Formula & Functional & Result \\
\hline
As/H/P-terminated Si(111) surface (1/3 coverage each) at a strain of +0.7% & VASP (PBE) & ΔE_graft -0.165 eV per site; surface ionization potential 5.03 eV; E_vac − E_CBM 4.50 eV \\
⅓ Br + ⅓ N + ⅓ OH on Si(111) at +2.5% strain & our DFT code (LDA) & ΔE_graft 0.347 eV per site; surface ionization potential 5.12 eV; E_vac − E_CBM 4.81 eV \\
⅓ CN + ⅓ NC + ⅓ P on the C face of 3C-SiC(111) at −2.3% strain & PBEsol & ΔE_graft 0.569 eV per site \\
Ge(111) with coverages θ_F = 2/3 and θ_P = 1/3 at strain ε = −2% & our DFT code (LDA) & ΔE_graft 0.0554 eV per site; surface ionization potential 6.27 eV; E_vac − E_CBM 6.27 eV \\